Crystal; Space group; Functional; Average DOS within approximately ±0.4 eV of the Fermi level [states/eV per atom]
Y6Si3TeS2; C2/m; WC; 0.290